r2SCAN meta-GGA predicts that Tb2Ru2O7 (Fd-3m) has a mean phonon frequency (Tb) of 126 cm-1, a mean phonon frequency (Ru) of 245 cm-1 and a mean phonon frequency (O) of 440 cm-1.
r²SCAN+rVV10 predicts that SiS2-type BeI2 has a mean phonon frequency (Be) of 406 cm-1 and a mean phonon frequency (I) of 80 cm-1.
r2SCAN meta-GGA gives Er3Ag3Ga8 (Immm, orthorhombic) a mean phonon frequency (Er) of 89 cm-1, a mean phonon frequency (Ag) of 106 cm-1 and a mean phonon frequency (Ga) of 151 cm-1.
r²SCAN+U gives SrVO3 (P21/m, monoclinic) a mean phonon frequency (Sr) of 134 cm-1, a mean phonon frequency (V) of 339 cm-1 and a mean phonon frequency (O) of 417 cm-1.
r²SCAN+rVV10 predicts that Mn2NbSe6 (C2/m, monoclinic) has a mean phonon frequency (Mn) of 199 cm-1, a mean phonon frequency (Nb) of 114 cm-1 and a mean phonon frequency (Se) of 140 cm-1.
r²SCAN+U gives BaMnGaF7 (C2/c, monoclinic) a mean phonon frequency (Ba) of 94 cm-1, a mean phonon frequency (Mn) of 188 cm-1, a mean phonon frequency (Ga) of 261 cm-1 and a mean phonon frequency (F) of 287 cm-1.
r2SCAN meta-GGA predicts that ThNF (R-3m, rhombohedral) has a mean phonon frequency (Th) of 131 cm-1, a mean phonon frequency (N) of 464 cm-1 and a mean phonon frequency (F) of 250 cm-1.
r²SCAN+U predicts that In2CrF6 (P-1) has a mean phonon frequency (In) of 140 cm-1, a mean phonon frequency (Cr) of 230 cm-1 and a mean phonon frequency (F) of 270 cm-1.
r2SCAN meta-GGA predicts that Ba2CaCrO6 (Fm-3m, cubic) has a mean phonon frequency (Ba) of 90 cm-1, a mean phonon frequency (Ca) of 262 cm-1, a mean phonon frequency (Cr) of 290 cm-1 and a mean phonon frequency (O) of 361 cm-1.
r²SCAN+rVV10 gives C10H12S4 (P-1, triclinic) a mean phonon frequency (C) of 775 cm-1, a mean phonon frequency (H) of 1613 cm-1 and a mean phonon frequency (S) of 307 cm-1.
r²SCAN+rVV10 predicts that Rb3Ag3P2 (R-3m, rhombohedral) has a mean phonon frequency (Rb) of 72 cm-1, a mean phonon frequency (Ag) of 95 cm-1 and a mean phonon frequency (P) of 235 cm-1.
r2SCAN meta-GGA predicts that MgSbF5 (P21/c, monoclinic) has a mean phonon frequency (Mg) of 327 cm-1, a mean phonon frequency (Sb) of 160 cm-1 and a mean phonon frequency (F) of 274 cm-1.
r²SCAN+rVV10 gives Ca2InAlSe5 (Cmc21, orthorhombic) a mean phonon frequency (Ca) of 144 cm-1, a mean phonon frequency (In) of 112 cm-1, a mean phonon frequency (Al) of 316 cm-1 and a mean phonon frequency (Se) of 134 cm-1.
r²SCAN+U predicts that CuCoF7 (Imma, orthorhombic) has a mean phonon frequency (Cu) of 281 cm-1, a mean phonon frequency (Co) of 323 cm-1 and a mean phonon frequency (F) of 313 cm-1.
r2SCAN meta-GGA gives CuZn2(PO4)2 (P-1, triclinic) a mean phonon frequency (Cu) of 208 cm-1, a mean phonon frequency (Zn) of 175 cm-1, a mean phonon frequency (P) of 637 cm-1 and a mean phonon frequency (O) of 524 cm-1.
r2SCAN meta-GGA predicts that Rh2Si (Pnma) has a mean phonon frequency (Rh) of 168 cm-1 and a mean phonon frequency (Si) of 302 cm-1.
r²SCAN+U gives BaSrMn2O5 (P4/mmm, tetragonal) a mean phonon frequency (Ba) of 113 cm-1, a mean phonon frequency (Sr) of 159 cm-1, a mean phonon frequency (Mn) of 277 cm-1 and a mean phonon frequency (O) of 380 cm-1.
r2SCAN meta-GGA predicts that CaZn2WN4 (Pmn21, orthorhombic) has a mean phonon frequency (Ca) of 215 cm-1, a mean phonon frequency (Zn) of 169 cm-1, a mean phonon frequency (W) of 198 cm-1 and a mean phonon frequency (N) of 531 cm-1.
r2SCAN meta-GGA predicts that DyCuCd (P-62m) has a mean phonon frequency (Dy) of 86 cm-1, a mean phonon frequency (Cu) of 130 cm-1 and a mean phonon frequency (Cd) of 104 cm-1.
r2SCAN meta-GGA predicts that ZrRhSb (F-43m, cubic) has a mean phonon frequency (Zr) of 180 cm-1, a mean phonon frequency (Rh) of 165 cm-1 and a mean phonon frequency (Sb) of 150 cm-1.
r²SCAN+rVV10 predicts that BaAu2SnS4 (I222, orthorhombic) has a mean phonon frequency (Ba) of 66 cm-1, a mean phonon frequency (Au) of 74 cm-1, a mean phonon frequency (Sn) of 141 cm-1 and a mean phonon frequency (S) of 245 cm-1.
r2SCAN meta-GGA predicts that Rb2Sn(IO3)6 (R-3, rhombohedral) has a mean phonon frequency (Rb) of 83 cm-1, a mean phonon frequency (Sn) of 202 cm-1, a mean phonon frequency (I) of 193 cm-1 and a mean phonon frequency (O) of 407 cm-1.
r²SCAN+U gives GdMnO3 (Pnma) a mean phonon frequency (Gd) of 131 cm-1, a mean phonon frequency (Mn) of 285 cm-1 and a mean phonon frequency (O) of 405 cm-1.
r2SCAN meta-GGA gives Sr2Cu2TeO6Br2 (P21/c, monoclinic) a mean phonon frequency (Sr) of 112 cm-1, a mean phonon frequency (Cu) of 211 cm-1, a mean phonon frequency (Te) of 252 cm-1, a mean phonon frequency (Br) of 90 cm-1 and a mean phonon frequency (O) of 447 cm-1.
r2SCAN meta-GGA predicts that RbTcF8 (P4/nmm, tetragonal) has a mean phonon frequency (Rb) of 69 cm-1, a mean phonon frequency (Tc) of 307 cm-1 and a mean phonon frequency (F) of 338 cm-1.
r2SCAN meta-GGA gives CaLa2RhO6 (P21/c, monoclinic) a mean phonon frequency (Ca) of 269 cm-1, a mean phonon frequency (La) of 121 cm-1, a mean phonon frequency (Rh) of 256 cm-1 and a mean phonon frequency (O) of 377 cm-1.
r2SCAN meta-GGA gives Mn3RhS6 (R-3) a mean phonon frequency (Mn) of 180 cm-1, a mean phonon frequency (Rh) of 150 cm-1 and a mean phonon frequency (S) of 236 cm-1.
r²SCAN+rVV10 gives ordered Hf0.5Zr0.5S3 (Pm, monoclinic) a mean phonon frequency (Hf) of 130 cm-1, a mean phonon frequency (Zr) of 194 cm-1 and a mean phonon frequency (S) of 260 cm-1.
r²SCAN+U gives hexagonal tungsten bronze FeF3 a mean phonon frequency (Fe) of 281 cm-1 and a mean phonon frequency (F) of 296 cm-1.
r2SCAN meta-GGA predicts that Ca2BiGaO6 (P21/c, monoclinic) has a mean phonon frequency (Ca) of 216 cm-1, a mean phonon frequency (Bi) of 164 cm-1, a mean phonon frequency (Ga) of 215 cm-1 and a mean phonon frequency (O) of 395 cm-1.
r2SCAN meta-GGA gives K2TcF6 (P-3m1, trigonal) a mean phonon frequency (K) of 114 cm-1, a mean phonon frequency (Tc) of 266 cm-1 and a mean phonon frequency (F) of 287 cm-1.
r2SCAN meta-GGA gives Ag6(PF6)F6 (R-3) a mean phonon frequency (Ag) of 88 cm-1, a mean phonon frequency (P) of 596 cm-1 and a mean phonon frequency (F) of 288 cm-1.